WS2, sheet, two layers, turned 180°, S over a hollow by HSEsol -> electron affinity χ 3.71 eV
MoSSe, nanosheet by r²SCAN (remark: doubtful) -> electron affinity χ 4.46 eV
molybdenum(IV) telluride, nanosheet, bilayer, parallel stacking, Te over Te by HSE06@PBE (remark: doubtful: the step to a band edge, which was taken from another method's bands, may not hold here) -> electron affinity χ 3.45 eV
stannic sulfide, nanosheet by r2SCAN+rVV10 -> electron affinity χ 5.21 eV
gallium monoselenide, nanosheet, 2L, θ = 180°, Se-over-hollow registry by DFT-LDA -> electron affinity χ 4.10 eV
tungsten(IV) telluride, nanosheet by TPSS -> electron affinity χ 3.63 eV
InGaTe2, nanosheet, bilayer, parallel stacking, Te over Te by vdW-DF-cx (remark: doubtful) -> electron affinity χ 3.85 eV
WSeTe, nanosheet by DFT-LDA (remark: doubtful) -> electron affinity χ 3.41 eV
MoSe2, sheet by PBE+D3(BJ) -> electron affinity χ 3.74 eV
In2SeS, nanosheet, bilayer, one layer rotated by 180°, Se directly above S by r2SCAN+D4 (remark: doubtful) -> electron affinity χ 4.64 eV